Ta3Nb3C4P2 in R32, no. 155 / PBE (remark: doubtful: the cell and its end members may not have kept one structure) / mixing energy relative to TaNbC2 and TaNbP2 in the P-6m2 structure: 222.9 meV/atom